First-principles data

PBE+D3(BJ) run on In4P3As (space group R3m, rhombohedral), -1% biaxial strain in the (0001) plane finished: calculated smallest direct gap = 0.198 eV
PET-OMat-S (machine-learned potential) run on lanthanum palladium nickel silicide (La2PdNiSi4) (space group Amm2, orthorhombic) finished: atomic volume = 19 Å3/atom
DFT (PBE) run on InAl4BN6 (space group P3m1, trigonal) finished: atomic volume = 11 Å3/atom
PET-MAD-S 1.6+D3(BJ) (machine-learned potential) run on YSc3In2N6 (space group Pmm2) finished: ΔEf = -1.5 eV/atom